DFT results

## Sb2Te3 (diantimony tritelluride) (Pnma, orthorhombic), neutral V(Te) (site 3 of 3), 40-atom supercell, Te-rich conditions
MACE-MPA-0+D3(BJ) (machine-learned potential) results
E_f: 1.09 eV

## LaYTa2O8 (C2, monoclinic), neutral V(Ta) (site 1 of 2), 24-atom host supercell, chemical potentials taken from the elemental phases
MACE-MPA-0 (machine-learned potential) results
E_f: 13.66 eV